First-principles data

* PbPo (Fm-3m), (110) surface, 9.3 Å film: PBEsol IP 4.54 eV
* Zr2Ti2N3(110) surface (#12), film thickness 9.0 Å: r2SCAN+rVV10+SOC (remark: doubtful: it includes the strain energy of another functional's geometry) specific surface energy 2.82 J/m2